Computed values

OH-terminated amorphous HfO2 (6.7 OH nm⁻²), trichloro(cyclopentadienyl)hafnium adsorbed, 1.19 nm² cell by transition-state theory on HSE06-D3(BJ)//r²SCAN+rVV10 (remark: not checked against measurements; one patch of a glass that a learned potential made) => activation energy for molecular desorption from the Arrhenius equation at 250 °C 2.42 eV, log10 of the rate coefficient for molecular desorption in s⁻¹ at 150 °C -9.7, log10 of the rate coefficient for molecular desorption in s⁻¹ at 250 °C -4.1, log10 of the rate coefficient for molecular desorption in s⁻¹ at 350 °C -0.4, log10 of the rate coefficient for molecular desorption in s⁻¹ at 450 °C 2.3
c-In2O3, interstitial Zn atom, charge +2, no free-carrier scattering, 1e20 defects/cm³, 300 K, relaxation-time approximation by PBEsol (partly with r²SCAN force constants) + T-matrix and Boltzmann transport (remark: the same calculation in r2SCAN missed its lab check on dopants that give free carriers; the defect's scattering is probably a little low) => frequency at which the cumulative κL reaches 50% of its total 1.1 THz, mean free path below which phonons carry 50% of the heat 150 nm